Crystal; Symmetry; System; Functional; Remark; ΔE_sub [eV]
C14 TaCo2; P63/mmc; As substituting for Co (site 2 of 2), 1 in 24; DFT (PBEsol); -; -0.8
Au2CaIn; Fm-3m; gallium on the gold site (GaAu), 1 of 16 replaced; r2SCAN+SOC; doubtful; 0.7
As2MgPd7Te2; I4/mmm; selenium on the tellurium site (SeTe), 1 of 4 replaced; PET-MAD-S 1.6 (machine-learned potential); -; 0.2
Se6TaZr2; P-1; antimony on the selenium site (SbSe) (next to 2 Ta and 1 Zr), 1 of 24 replaced; HSE06+D3(BJ); doubtful: it includes the strain energy of another functional's geometry; 2.0
CSY2; R-3m; nitrogen on the carbon site (NC), 1 of 7 replaced; DFT-LDA; doubtful: it includes the strain energy of another functional's geometry; -3.5
MnPt8; I4/mmm; cobalt on the platinum site (CoPt) (next to 1 Mn and 11 Pt), 1 of 24 replaced; DFT (r2SCAN); -; -0.1
Ga2InN3; Pmn2_1; tin on the indium site (SnIn), 1 of 4 replaced; SevenNet-0 (machine-learned potential); -; 0.1
InPd12Y3; P4/mmm; hafnium on the yttrium site (HfY) (site 2 of 2), 1 of 6 replaced; DFT (r2SCAN); -; -0.1
Sb2AsS2; C2/m; Ru substituting for S (3-fold site), 1 in 12; hybrid DFT (HSE06); doubtful: it includes the strain energy of another functional's geometry; 2.2
Cr3Si-type Mo3Si; -; copper on the silicon site (CuSi), 1 of 8 replaced; DFT (PBEsol); doubtful; 1.5
AuI; Cmcm; sulfur on the iodine site (SI), 1 of 16 replaced; PET-MAD-S 1.6+D3(BJ) (machine-learned potential); -; 1.0
GeHf2; I4/mcm; barium on the hafnium site (BaHf), 1 of 16 replaced; SOGGA11; doubtful: it includes the strain energy of another functional's geometry; 3.4
Cd3HgTe7Zn3; R3m; magnesium on the zinc site (MgZn) (site 1 of 3), 1 of 9 replaced; hybrid DFT (HSE06); doubtful: it includes the strain energy of another functional's geometry; -0.9
AcIO2Sr; I4mm; tellurium on the iodine site (TeI), 1 of 5 replaced; DFT (r2SCAN); -; 2.3
CdSSeZn; Pmm2; gallium on the zinc site (GaZn) (site 2 of 3), 1 of 6 replaced; DFT (r2SCAN); -; 1.5
N4NbTa7; P3m1; oxygen on the nitrogen site (ON) (site 4 of 4), 1 of 16 replaced; DFT-LDA; doubtful: it includes the strain energy of another functional's geometry; 0.0